Simulation summary

orthorhombic Bi<sub>2</sub>SiO<sub>5</sub> in Cmc2<sub>1</sub> by PBE0 → V/N 14 Å³/atom
Y<sub>2</sub>ZrO<sub>5</sub> (yttrium zirconium oxide) in P2<sub>1</sub>/c, temperature: 300 by r²SCAN → largest eigenvalue of κ<sub>lat</sub> (r2SCAN, phonon BTE, T = 300 K) 2.12 W m-1 K-1, Tr(κ<sub>L</sub>)/3 of the isotopically pure material at 300 K (BTE, r2SCAN functional) 1.76 W m-1 K-1, 4ph scattering rate Γ<sub>4ph</sub> normalised by the total rate for heat-carrying modes at 300 K (BTE with r2SCAN force constants) 18.8 %, mean free path above which phonons carry half of the heat at 300 K (Boltzmann transport, r²SCAN) 8.5 nm, κ<sub>lat</sub> along the a axis at 300 K from the phonon Boltzmann equation in r2SCAN 1.50 W m-1 K-1, κ<sub>L</sub> along b at 300 K (r2SCAN, phonon BTE) 2.12 W m-1 K-1
Ni3In in P63/mmc, temperature: 800 by PET-OMat, by classical dynamics at 300 K → linear thermal expansion coefficient at 300 K from molecular dynamics with a universal interatomic potential 15.0 10⁻⁶/K
Tl-Sn-Bi compound Tl<sub>3</sub>Sn<sub>2</sub>Bi<sub>4</sub> in Cccm by r2SCAN+rVV10, from the optical spectrum → Drude plasma frequency 5.47 eV
Ca-Ho-Zn compound CaHo<sub>2</sub>Zn<sub>3</sub> in P4/mmm, (001) slab by r²SCAN → work function 2.3 eV
TaTiSbO<sub>6</sub> in P-1 by r2SCANh → magnetic moment 0.0 μ_B/atom
(331)-oriented zincblende BePo surface by r2SCAN+rVV10 (remark: may be polar) → E<sub>surf</sub> 0.7 J m⁻²
NaFe2Si2 in I4/mmm by r²SCAN → compression modulus 105 GPa
Sr<sub>2</sub>Rh<sub>12</sub>Si<sub>7</sub> (strontium rhodium silicide) in P-6 by r²SCAN → modulus of rigidity 77 GPa, E 203 GPa
ScTi3N4 in Cmmm by GGA-PBEsol → ρ(300 K) for 8 nm × 8 nm wire 23.2 uOhm cm
Mg4ZnSe5 in R3m by r²SCAN → percentage of the positive CTE contribution offset by negative-Grüneisen modes at 300 K (r2SCAN) 30 %, fully quasi-harmonic mean linear thermal expansivity at T = 300 K computed with r2SCAN 6.6 10⁻⁶/K, adiabatic-to-isothermal elastic relaxation strength at 300 K with the r2SCAN meta-GGA 3.73 parts per thousand
ordered Mg<sub>0.5</sub>Hg<sub>0.5</sub>Te<sub>0.25</sub>Se<sub>0.75</sub> in C2, gap: HSE06, wavelength: 1064, thickness: 500 by r2SCAN with independent particles and HSE06's gap → variation of the optical absorption onset with polarisation 0.10 eV, optical absorption coefficient α at 1064 nm 0.00 per μm, theoretical maximum solar cell efficiency for a film 500 nm thick 27.5 %, independent-particle electronic dielectric constant 6.59
Al<sub>4</sub>SnS<sub>8</sub> (aluminum tin sulfide) in R3m by HSEsol → formation energy -1.0 eV/atom
Ni34Ti3O40 in I4/mmm by r2SCAN+U → r2SCAN+U BTE phonon MFP at 50% thermal conductivity accumulation at 300 K 153.5 nm, four-phonon contribution to the total scattering rate of heat-carrying phonons at 300 K (BTE, r2SCAN+U) 4.5 %
Sc<sub>2</sub>SnTe<sub>4</sub> (scandium tin telluride) in Pnma, (100) slab by r²SCAN → E<sub>surf</sub> 0.3 J m⁻²
Zr3Ir in I-42m, (100) surface by r²SCAN → work function 3.5 eV
VWO<sub>4</sub> (vanadium tungsten oxide) in C2/m by r2SCAN+U → V/N 13 Å³/atom
alpha-SrSiO<sub>3</sub> by a fit to the RPA's screening (on r2SCAN's bands) → inverse screening length 1.38 Å⁻¹
scheelite-type ZrGeO<sub>4</sub> by HSE06, on the structure from r2SCAN, of the electrons alone, at long wavelengths → Δn (HSE06) 0.054, refractive index from the HSE06 hybrid functional 2.071
Ba-Ag-Sn compound Ba<sub>2</sub>Ag<sub>2</sub>Sn in C2/c by r2SCAN+rVV10 → current spin polarisation (positive for majority spin) 0.00 %, root-mean-square band velocity at E<sub>F</sub> 3.15 10⁵ m/s, lowest Drude plasma frequency in any crystal direction 0.70 eV, ρ × λ 217.7 10⁻¹⁶ Ω m², resistivity–mean free path product along the most favorable axis 144.0 10⁻¹⁶ Ω m², resistivity scaling figure of merit ρ<sub>0</sub> × λ (worst axis) 317.4 10⁻¹⁶ Ω m²
Tb-Co-Zn compound Tb<sub>3</sub>Co<sub>2</sub>Zn<sub>3</sub> in Cmcm by r²SCAN → modulus of rigidity 26 GPa, E 69 GPa
NOCl in P2<sub>1</sub>/c by HSE → calculated bandgap 2.7 eV
Ga<sub>4</sub>CdSb<sub>4</sub>Se in R3m by HSE → κ<sub>lat</sub> (a axis, 300 K, HSE06 BTE) 13.18 W m-1 K-1, lattice contribution to the thermal conductivity along b at 300 K (Boltzmann transport, HSE06 hybrid functional) 13.18 W m-1 K-1, lattice thermal conductivity along the c axis at 300 K (BTE, HSE06) 8.08 W m-1 K-1, phonon mean free path at 50% cumulative lattice thermal conductivity at 300 K (BTE, HSE06) 175.1 nm, orientation-averaged phonon thermal conductivity at 300 K excluding phonon-isotope scattering (BTE with the HSE06 hybrid functional) 11.71 W m-1 K-1, Γ<sub>4ph</sub>/Γ<sub>total</sub> of heat-carrying modes (300 K, BTE, HSE06) 16.3 %
(100)-oriented Ag<sub>2</sub>Tl<sub>2</sub>GeTe<sub>4</sub> surface in P2/c by r2SCAN+rVV10 → E<sub>surf</sub> 0.1 J m⁻²